Calculated properties

According to DFT-r2SCAN, Ti2Cr3Pt3(111) (Pmmm, no. 47) has an electron work function of 4.2 eV.

At the DFT-r2SCAN level, FeCo2(110) (P4/mmm, no. 123) shows an electron work function of 4.9 eV.

At the DFT-r2SCAN level, Ti5Sb(001) (C2/m, no. 12) shows an electron work function of 3.8 eV.

According to DFT-r2SCAN, TaCo2B2(114) (I4/mmm, no. 139) (no spin) has an electron work function of 4.6 eV.

At the DFT-r2SCAN level, La2Co3(010) (Cmce, no. 64) shows an electron work function of 2.6 eV.

According to DFT-r2SCAN, the (010) surface of Ti2Sn3 (Cmce) has an electron work function of 4.4 eV.

At the DFT-r2SCAN level, the (010) surface of Ti4N (Cmmm) shows an electron work function of 3.9 eV.

At the DFT-r2SCAN level, Fe13Ge2(110) (C2/m, no. 12) shows an electron work function of 4.2 eV.

According to DFT-r2SCAN, Ca2In(101) (Pnma, no. 62) has an electron work function of 3.2 eV.

At the DFT-r2SCAN level, Fe5Ni7(100) (C2/m, no. 12) shows an electron work function of 4.6 eV.

At the DFT-r2SCAN level, Rb2Au5In3(112) (C2/m, no. 12) shows an electron work function of 3.3 eV.

At the DFT-r2SCAN level, TmNiSn(101) (Pnma, no. 62) (no spin) shows an electron work function of 3.4 eV.

At the DFT-r2SCAN level, LaNiGe3(011) (Cmmm, no. 65) (no spin) shows an electron work function of 3.6 eV.

At the DFT-r2SCAN level, the (20-21) surface of MnFe4Ga (P-3m1) shows an electron work function of 3.9 eV.

At the DFT-r2SCAN level, the (120) surface of Ti4Cr2Ge5 (Ibam) shows an electron work function of 4.4 eV.

According to DFT-r2SCAN, the (0001) surface of MnTi3Se6 (R-3) has an electron work function of 4.0 eV.